Simulation summary

Ga3B3As4Sb2 (P3m1) by PET-OMAD-S (machine-learned potential) => mean atomic volume 19.5 Å³ per atom